Calculated properties

We ran SevenNet-0 (machine-learned potential) on Cu6Zn2N (space group P4/mmm) and found that its ΔHf is 0.11 eV per atom.
When LaYTa2O8 (space group P2, monoclinic) is calculated with PBEsol, the ΔHf is -3.31 eV per atom.
When YRe2Ga2C (space group P4/mmm, tetragonal) is calculated with HSE06, the ΔHf is -0.33 eV per atom.
We ran HSE06 on TiCr2SiC4 (space group P3m1) and found that its ΔHf is 0.42 eV per atom.
When Sn2SiGeSe6 (space group R3, rhombohedral) is calculated with AM05, the ΔHf is -0.23 eV per atom.
We ran r2SCAN on MgHg2Zn3S6 (space group P3m1, trigonal) and found that its ΔHf is -0.82 eV per atom.
When HfAgGa (space group P-6m2) is calculated with r2SCAN, the ΔHf is -0.26 eV per atom.
When Mo2Ag2Cu (space group I4mm) is calculated with optB88-vdW, the ΔHf is 0.38 eV per atom.
We ran r2SCAN on TaNi3 (space group Pm-3m, cubic) and found that its ΔHf is -0.16 eV per atom.
When CaMg2Ag3 (space group P4/mmm, tetragonal) is calculated with MACE-MPA-0 (machine-learned potential), the ΔHf is -0.26 eV per atom.
We ran PBEsol on Pb4SSe2Te (space group P4/mmm) and found that its ΔHf is -0.47 eV per atom.
We ran MACE-MPA-0 (machine-learned potential) on Mg4ZnS2Te2Se (space group Cm, monoclinic) and found that its ΔHf is -1.05 eV per atom.
We ran PET-OMat-S (machine-learned potential) on In3GaSb4 (space group R3m) and found that its ΔHf is -0.11 eV per atom.
We ran OFR2 on Ti2FeH2 (space group I4/mmm, tetragonal) and found that its ΔHf is -0.44 eV per atom.
When B3As2N (space group P3m1, trigonal) is calculated with LDA, the ΔHf is -0.04 eV per atom.
We ran rSCAN on V4SiC2S (space group P-6m2, hexagonal) and found that its ΔHf is -0.73 eV per atom.
We ran rMS-RPBEl on HfZr2Ti3Al6 (space group C2/m, monoclinic) and found that its ΔHf is -0.41 eV per atom.
When Ba2PdO4 (space group Cmmm) is calculated with r²SCAN+D3(BJ), the ΔHf is -1.82 eV per atom.
When BaRh2As (space group R-3m) is calculated with HSE06, the ΔHf is -0.77 eV per atom.
We ran LDA on BaSrAlTaO6 (space group F-43m, cubic) and found that its ΔHf is -3.43 eV per atom.
We ran WC on LiK2BiI6 (space group R3, rhombohedral) and found that its ΔHf is -1.30 eV per atom.
We ran SevenNet-l3i5 (machine-learned potential) on PdPtSb2 (space group P-3m1, trigonal) and found that its ΔHf is -0.45 eV per atom.
We ran RPA@r²SCAN on Ta2PdSi2 (space group Immm, orthorhombic) and found that its ΔHf is -0.55 eV per atom.
When Mg2Hf2As3P (space group Pm, monoclinic) is calculated with PBEsol, the ΔHf is -0.80 eV per atom.